Computed values

DFT-r2SCAN run on amorphous phase of InGaZnO4 (270 K/ps quench), O atom (neighbours Ga at 1.85 Å (which has 4 O), In at 2.11 Å (5 O), In at 2.21 Å (6 O); 2.43 Å from the defect) at interstitial H (charge 0; as H on metal; nearest metals Zn at 1.7 Å, In at 2.1 Å, Ga at 2.7 Å, Zn at 2.8 Å and Ga at 3.0 Å) (remark: a learned potential made the glass; the structure isn't a minimum in HSE06; this form is never the stable one in HSE06) finished: one-third of the trace of the ¹⁷O hyperfine tensor = -24.9 MHz, smallest-magnitude principal component of the oxygen-17 hyperfine interaction = 1.8 MHz, ¹⁷O hyperfine coupling Ayy (intermediate-magnitude principal value) = 2.1 MHz, largest-magnitude principal component of the oxygen-17 hyperfine interaction = -78.6 MHz